First-principles data

La2GeBr2 (space group R-3m) by r2SCAN+rVV10 => harmonic average of the effective mass of holes over crystal directions 0.881 mₑ